Formula  System  Method  Remark  Result
InGaZnO4 (R3m) with Ti on 4% of the In sites (4.9×10²⁰ cm⁻³)  crystal with Ga and Zn in separate layers, periodic array of neutral dopants, at the undoped r2SCAN lattice, no spin-orbit coupling  LAK on r2SCAN geometries  the same calculation in HSE06 missed its lab check  calculated change in the gap between the host-like VBM and CBM on doping 0.013 eV
Q³ α-cristobalite SiO<sub>2</sub>(101) surface (4.9 SiOH nm⁻²)  gain peak (mostly the O-H stretch of OH bonded to Si; the lower in wavenumber of 2 such) in the infrared difference spectrum (after less before, reacting groups only, field normal to the surface, 20 cm-1 line width) of the step Zn-O-H* + HfCl4 → Zn-O-HfCl3* + HCl (earlier: ZnMe2 binds at O-H and loses Me as CH4, then H2O replaces the grafted group's Me with OH, releasing CH4), supercell cross-section 1.6 nm²  r2SCAN+rVV10  not checked against measurements; the product may have lower forms  increase in infrared intensity per cell (equivalent single line of the same height) 60 km/mol
amorphous gallium-zinc oxide (1:5 Ga:Zn)  O atom (neighbours Ga at 1.91 Å (which has 4 O), Zn at 1.92 Å (4 O), Zn at 1.97 Å (3 O), Zn at 2.06 Å (3 O); 2.77 Å from the defect) at an O vacancy (charge 0; the missing O was bonded to 4 Zn; nearest metals Zn at 1.6 Å, Zn at 1.7 Å, Zn at 1.7 Å, Zn at 1.9 Å and Zn at 3.7 Å), broadening = 1 eV, energy calibrated to expt. ZnO peak  r2SCAN with half a core hole  not checked against measurements; a learned potential made the glass  O K-edge absorption cross section at the 1st of 2 peaks 1.47 Mb; oxygen K-edge photoabsorption cross section at peak 2 of 2 0.62 Mb
m-HfO<sub>2</sub>  Ta incorporated on the Hf sublattice complexed with Ba incorporated on the Hf sublattice (Ta<sub>Hf</sub>–Ba<sub>Hf</sub>), net spin moment: 0 μB for charge -1, 1 μB for charge -2  DD-r2SCAN  such values missed their lab check  E(q = -1, R<sub>eq</sub> of q = -2) − E(q = -1, R<sub>eq</sub> of q = -1) 1.01 eV; S (q = -1, from the q = -2 geometry) 28; effective harmonic phonon energy of the q = -1 potential energy curve in the -1/-2 configuration coordinate diagram 30 meV; E(q = -2, R<sub>eq</sub> of q = -1) − E(q = -2, R<sub>eq</sub> of q = -2) 0.98 eV; S (q = -2, from the q = -1 geometry) 27; effective harmonic phonon energy of the q = -2 potential energy curve in the -1/-2 configuration coordinate diagram 29 meV